NaIrS2 (#160) was studied in r2SCAN, where its mh* (harmonic average over directions) equals 1.005 m0.